Computed values

Formula	Symmetry	Case	expt.	Theory	Electron effective mass [electron masses]
ordered Mg0.25Zn0.75O	#26	under +3% shear between [010] and [001]	-	r2SCAN	0.25
Na3AlF6	#139	-	-	PBEsol	0.61
LaZrNO2	#24	-	-	PBEsol	0.64
9R-ZnS	-	-	ZnS (phase not stated): electron mass = 0.28 m_e (300 K)	TASK	0.24